First-principles data

## InGaZnO4 (amorphous, low density, 5.53 g/cm³), Zn atom (bonded to 5 O; to 3 O without the defect; 2.60 Å from the defect) at interstitial H (charge +1; as a hydroxyl; nearest metals Ga at 2.3 Å, Zn at 2.6 Å, Zn at 2.9 Å, Zn at 3.6 Å and Zn at 3.6 Å)
DFT (r2SCAN) results
remark: not checked against measurements; a learned potential made the glass; includes a lasting rearrangement of the glass; without the cell's charged background, about 0.2 eV higher per unit of positive charge; with the core hole its sign may differ
initial-state Zn 1s binding-energy shift (relative to its element's mean in the defect-free film): 0.00 eV
initial-state Zn 1s binding-energy shift (relative to the same atom without the defect): -0.07 eV

## In-Zn-O in the amorphous phase (In:Zn at. ratio 1:1), Zn atom (bonded to 4 O; 3.98 Å from the defect) at an O vacancy (charge 0; the missing O was bonded to 4 In; nearest metals In at 1.7 Å, In at 2.2 Å, In at 2.3 Å, In at 2.6 Å and Zn at 3.1 Å)
DFT (r2SCAN) results
remark: not checked against measurements; a learned potential made the glass; includes a lasting rearrangement of the glass; with the core hole its sign may differ
initial-state Zn 1s binding-energy shift (relative to its element's mean in the defect-free film): 0.25 eV
initial-state Zn 1s binding-energy shift (relative to the same atom without the defect): -0.09 eV

## In-Zn-O in the amorphous phase (In:Zn at. ratio 1:3), Zn atom (bonded to 4 O; 3.93 Å from the defect) (the higher in shift of 2 such) at an O vacancy holding one H (charge +1; as H on metal; the missing O was bonded to 1 In and 3 Zn; nearest metals Zn at 1.9 Å, Zn at 1.9 Å, Zn at 2.5 Å, In at 2.7 Å and In at 3.3 Å)
DFT (r2SCAN) results
remark: not checked against measurements; a learned potential made the glass; the structure isn't a minimum in HSE06; without the cell's charged background, about 0.2 eV higher per unit of positive charge; with the core hole its sign may differ
initial-state Zn 1s binding-energy shift (relative to its element's mean in the defect-free film): 0.22 eV
initial-state Zn 1s binding-energy shift (relative to the same atom without the defect): 0.05 eV

## amorphous InGaZnO_x (In/Ga/Zn molar ratio 4/2/3), Zn atom (neighbours O at 1.92, 1.99 and 2.00 Å; H at 1.58 Å; nearest metal In at 3.02 Å; 1.58 Å from the defect) at an O vacancy holding one H (charge -1; as H on metal; the missing O was bonded to 1 In, 1 Ga and 2 Zn; nearest metals Zn at 1.6 Å, In at 2.0 Å, In at 2.2 Å, Zn at 2.3 Å and Ga at 3.0 Å)
DFT (r2SCAN) results
remark: not checked against measurements; a learned potential made the glass; it may ionize in a larger cell; metals trap two of the electrons, and in HSE06 such forms are almost never as stable as charge +1; without the cell's charged background, about 0.2 eV higher per unit of positive charge; with the core hole its sign may differ
initial-state Zn 1s binding-energy shift (relative to its element's mean in the defect-free film): 0.24 eV
initial-state Zn 1s binding-energy shift (relative to the same atom without the defect): -0.04 eV

## Ga-Zn-O in the amorphous phase (Ga:Zn at. ratio 1:1), Zn atom (bonded to 3 O and 1 H; to 4 O without the defect; 1.71 Å from the defect) at an O vacancy holding one H (charge +1; as H on metal; the missing O was bonded to 2 Ga and 2 Zn; nearest metals Zn at 1.8 Å, Zn at 2.0 Å, Ga at 2.5 Å, Zn at 3.0 Å and Ga at 3.0 Å)
DFT (r2SCAN) results
remark: not checked against measurements; a learned potential made the glass; without the cell's charged background, about 0.2 eV higher per unit of positive charge; with the core hole its sign may differ
initial-state Zn 1s binding-energy shift (relative to its element's mean in the defect-free film): -0.08 eV
initial-state Zn 1s binding-energy shift (relative to the same atom without the defect): 0.46 eV

## amorphous InGaZnO_x (In/Ga/Zn molar ratio 1/1/2), Zn atom (neighbours O at 1.98, 1.99 and 2.01 Å; H at 1.67 Å; nearest metal Zn at 2.73 Å; 1.67 Å from the defect) at an O vacancy holding one H (charge +1; as H on metal; the missing O was bonded to 1 In, 1 Ga and 2 Zn; nearest metals Zn at 1.9 Å, Zn at 1.9 Å, In at 2.3 Å, Ga at 2.9 Å and Ga at 3.6 Å)
DFT (r2SCAN) results
remark: not checked against measurements; a learned potential made the glass; without the cell's charged background, about 0.2 eV higher per unit of positive charge; with the core hole its sign may differ
initial-state Zn 1s binding-energy shift (relative to its element's mean in the defect-free film): 0.71 eV
initial-state Zn 1s binding-energy shift (relative to the same atom without the defect): 0.64 eV

## amorphous InGaZnO_x (In/Ga/Zn molar ratio 1/3/6), Zn atom (bonded to 4 O; 3.47 Å from the defect) at an O vacancy (charge 0; the missing O was bonded to 1 In, 2 Ga and 1 Zn; nearest metals Ga at 1.6 Å, Ga at 1.7 Å, Zn at 1.8 Å, In at 2.8 Å and Ga at 3.2 Å)
DFT (r2SCAN) results
remark: not checked against measurements; a learned potential made the glass; with the core hole its sign may differ
initial-state Zn 1s binding-energy shift (relative to its element's mean in the defect-free film): -0.23 eV
initial-state Zn 1s binding-energy shift (relative to the same atom without the defect): -0.03 eV